Computed values

crystal  space group  system  measured  functional  result
Ga4NP3  R3m, no. 160  -  -  PBE  elastic constant C44 46.50 GPa
In2PAs  P3m1, no. 156  -  -  PET-OMat-S (machine-learned potential)  elastic constant C44 25.04 GPa; Poisson's ratio (Hill average) 0.270; Vickers hardness (empirical estimate) 4.308 GPa; longitudinal speed of sound in a polycrystal 4.268 km/s; transverse speed of sound in a polycrystal 2.396 km/s; elastic Debye temperature 261.3 K
L12 NbZn3  Pm-3m  -  -  PBEsol  elastic constant C44 100.5 GPa; Poisson's ratio (Hill average) 0.257; longitudinal speed of sound in a polycrystal 5.485 km/s; transverse speed of sound in a polycrystal 3.139 km/s; elastic Debye temperature 424.6 K
Sc3Al2InN6  P31m, no. 157  -  -  PET-OMat-S (machine-learned potential)  elastic constant C44 70.71 GPa; Poisson's ratio (Hill average) 0.315; longitudinal speed of sound in a polycrystal 7.517 km/s; transverse speed of sound in a polycrystal 3.903 km/s; elastic Debye temperature 548.5 K
Ti2CuAl  P3m1  -  -  SevenNet-0 (machine-learned potential)  elastic constant C44 24.70 GPa; Poisson's ratio (Hill average) 0.424; longitudinal speed of sound in a polycrystal 5.246 km/s; transverse speed of sound in a polycrystal 1.904 km/s; elastic Debye temperature 256.4 K
wurtzite gallium arsenide  -  -  GaAs (F-43m): Poisson's ratio 0.24, longitudinal speed of sound 5.24 km/s, transverse speed of sound 3.35 km/s (single crystal, 300 K, piezoelectrically active shear mode), Debye temperature 350 K; GaAs (sphalerite, F-43m): Knoop hardness 7.5 GPa (single crystal, 25 g load, varies with orientation)  GFN1-xTB (tight binding)  elastic constant C44 22.60 GPa; Poisson's ratio (Hill average) 0.274; Vickers hardness (empirical estimate) 4.366 GPa; longitudinal speed of sound in a polycrystal 4.316 km/s; transverse speed of sound in a polycrystal 2.408 km/s; elastic Debye temperature 276.4 K
Ba2LiAlO4  P4/mmm, no. 123  -  -  SevenNet-0 (machine-learned potential)  elastic constant C44 24.15 GPa; Poisson's ratio (Hill average) 0.310; longitudinal speed of sound in a polycrystal 4.998 km/s; transverse speed of sound in a polycrystal 2.625 km/s; elastic Debye temperature 350.0 K
MoCo3GeSi3  R3, no. 146  -  -  PET-OMat-S (machine-learned potential)  elastic constant C44 82.37 GPa
GaSb (gallium antimonide)  P6_3mc, no. 186  fixed InSb cell  unstrained GaSb (F-43m): longitudinal speed of sound 4.26 km/s (298 K), transverse speed of sound 2.52 km/s, Debye temperature 266 K (referred to 0 K); unstrained GaSb (zincblende, F-43m): Poisson's ratio 0.31  MACE-MPA-0 (machine-learned potential)  elastic constant C44 18.50 GPa; Poisson's ratio (Hill average) 0.014; longitudinal speed of sound in a polycrystal 2.985 km/s; transverse speed of sound in a polycrystal 2.096 km/s; elastic Debye temperature 204.9 K
InGa2AlO6  R3, no. 146  -  -  MACE-MPA-0 (machine-learned potential)  elastic constant C44 72.32 GPa; Poisson's ratio (Hill average) 0.307; longitudinal speed of sound in a polycrystal 7.014 km/s; transverse speed of sound in a polycrystal 3.704 km/s; elastic Debye temperature 564.8 K
Ti2TaNi2Al11  P4mm, no. 99  -  -  EAM (force field)  elastic constant C44 39.35 GPa
Cu2Co2PAs  P4mm  -  -  PET-OMat-S (machine-learned potential)  elastic constant C44 13.30 GPa; Poisson's ratio (Hill average) 0.423; longitudinal speed of sound in a polycrystal 4.901 km/s; transverse speed of sound in a polycrystal 1.790 km/s; elastic Debye temperature 262.3 K